DFT results

According to r2SCAN+SOC, the (010) surface of W3Mo (Cmmm) (4.5 Å film) has a density of states within about 0.2 eV of the Fermi energy of 0.863 states/eV per atom.
At the SevenNet-l3i5+D3(BJ) (machine-learned potential) level, the (001) surface of BeO (P42/mnm) (4.0 Å film) shows a γ_surf of 2.19 J m⁻².
At the WC level, ordered AuZn₀.₇₅Cd₀.₂₅ (R3̄m) (remark: doubtful: it includes the strain energy of another functional's geometry) shows an excess enthalpy over a mechanical mixture of R3̄m AuCd and R3̄m AuZn of 22.84 meV atom⁻¹.
At the GGA-PBE level, a (110)-oriented surface of Ta₂VC₃ (I4/mmm) (6.6 Å thick layer) shows a computed band gap of 0.00 eV.
According to PET-MAD-S 1.6 (machine-learned potential), a substitutional Ba impurity at the Sr site in NaCl-type SrTe (1 out of 16) has a ΔE_sub of -0.09 eV.
At the vdW-DF-C09 level, an ultrathin sheet of ordered In₀.₅Ga₀.₅Se (P3m1) (layer number N = 1) (remark: doubtful) shows an EA of 4.25 eV.
According to GGA-PBEsol, a substitutional Ir impurity at the Fe site in FeAs₂ (Pnnm) (1 out of 8) has a ΔE_sub of -0.11 eV.
According to GGA-PBEsol, Ca₂TiMn₂O₈ (C2/m) (remark: doubtful) has a CBM effective mass of 2.04 m0.